free-standing θ-Al2O3(001) slab (C2/m) with 6 cation layers, indexed on a 11.8 × 2.9 × 5.6 Å cell, 2×1 cell, with 2 × (O replaced by 2 F) on each face per 34 Å² cell
functional: one-shot HSE06 on r2SCAN+rVV10 orbitals and geometries
remark: not checked against measurements; the k-mesh can miss a band edge
electron affinity (EA) based on the bulk conduction band edge, averaged over the top and bottom surfaces: 4.42 eV

CH3CH2CH2C* → CH3CH2CHC* + H* on C49 TiSi2(021) (Si-terminated, a < c < b setting)
functional: rev-vdW-DF2
remark: this method missed its lab check
ETS − EIS, with the adsorbed reactant as initial state: 0.98 eV